Simulation summary

1. VTl3Se2S2 [Fmm2]: PBEsol volume 26.8 Å³/atom
2. aluminum trichloride [C2/m], sheet, 2-layer: LDA CBM depth below vacuum 2.83 eV
3. ordered Hf0.5Zr0.5SiO4 [I-4m2], neutral O vacancy (VO) (site 2 of 2), vs. pure elements, 36 atoms/cell: PBEsol defect formation enthalpy ΔHf 5.74 eV
4. NiTiSi2 [P4/mmm], neutral Si vacancy (VSi) (site 2 of 2), vs. pure elements, 32 atoms/cell: PBEsol defect formation enthalpy ΔHf -0.34 eV